DFT results

With DFT-HSE06, we obtain for ordered ZnGeSb$_{1.5}$As$_{0.5}$ (C2) an alloy formation enthalpy from the I$\bar{4}$2d parent compounds ZnGeAs$_{2}$ and ZnGeSb$_{2}$ of 13.04 meV atom⁻¹.